First-principles data

With HSE06-D3(BJ)//r²SCAN+rVV10 with a CCSD(T) cluster correction, we obtain for the etch step (*O)SiF3 + HF(g) + NH3(g) → *OH + NH3(g) + SiF4(g) (HF breaking the last Si-O back bond, with NH3 as the proton's relay; once the site has reacted with 1 HF) on a-SiO2 (4.1 F/nm²) (at the silicon atom originally bound to fluorine at 1.56, 1.57 and 1.57 Å and to oxygen at 1.61 Å, with the 1.61 Å bond being cleaved, 1.45 nm² slab model) (remark: r2SCAN+rVV10 missed its lab check on barriers; a barrierless path may exist; a higher saddle may lie on the way; one patch of a glass that a learned potential made; one site of one small amorphous model; the saddle covers only a later part of the step; the saddle covers only part of the step; the surface is metastable, as it has a lower form) a reverse barrier from the adsorbed products of 0.23 eV.

With RPBE//r²SCAN+rVV10, we obtain for the etch step (*Ge)(*Si)(*SiH)SiF + HF(g) + H2O(g) → (*Si)(*SiH)SiF2 + *GeH + H2O(g) (HF breaking the Si-Ge back bond, with H2O as the proton's relay; Ge in place of one of the site's Si neighbours) on Si(100)-(2×1) passivated with one H per dimer atom (two per dimer) (1.18 nm² supercell) (remark: r2SCAN+rVV10 missed its lab check on barriers; a higher saddle may lie on the way; the saddle covers only a later part of the step; the saddle covers only part of the step) a reverse barrier from the adsorbed products of 1.24 eV.